[PET-OMat-S (machine-learned potential)] Sn2SiTe2SeS (Cm) (remark: doubtful: the cell and its end members may not have kept one structure): energy of mixing from Sn2SiSe3S and Sn2SiTe3S in the Cm structure = 16.02 meV/atom